Calculated properties

## monoclinic TaWMoAs2P [Cm, no. 8]
GGA-PBE results
DOS within ~0.4 eV of E_F: 0.463 states/eV per atom
mixing energy relative to TaWMoP3 and TaWMoAs3 in the Amm2 structure: 22.13 meV atom⁻¹

## trigonal SnSi2Ge3 [P3m1, no. 156], substitutional indium impurity at the tin site, site fraction 1/4
GGA-PBEsol results
DOS within ~0.4 eV of E_F: 0.103 states/eV per atom